nitrogen dangling bond with two Ga neighbours and one Al neighbour plus an added H atom, near the interface of Si3N4 grown on the polar faces of Al0.25Ga0.75N, N-face Al0.25Ga0.75N(000-1)/Si3N4, interface no. 2, 1.1 Å on the Al0.25Ga0.75N side by HISS (remark: one site in one model; a lower structure may be missing; not checked against measurements) -> binding energy with respect to atomic H (positive = exothermic binding), q = 0 → 0 4.91 eV, binding energy relative to an isolated H atom (positive if bound) with the Fermi level at the valence band maximum of Al0.25Ga0.75N 4.91 eV, binding energy relative to an isolated H atom with the Fermi level at midgap of Al0.25Ga0.75N (positive = bound) 4.59 eV, binding energy relative to an isolated H atom with the Fermi level at the conduction band minimum of Al0.25Ga0.75N (positive = bound) 2.29 eV
a Ga vacancy with added H near the interface of pseudomorphic Al0.25Ga0.75N on GaN(0001), 4.2 Å into the Al0.25Ga0.75N from interface 1, the Ga face, (0001), of GaN against Al0.25Ga0.75N by HSE06 (remark: one site in one model; a broken-symmetry spin state; not checked against measurements) -> binding energy with respect to atomic H (positive = exothermic binding), q = +1 → +1 4.79 eV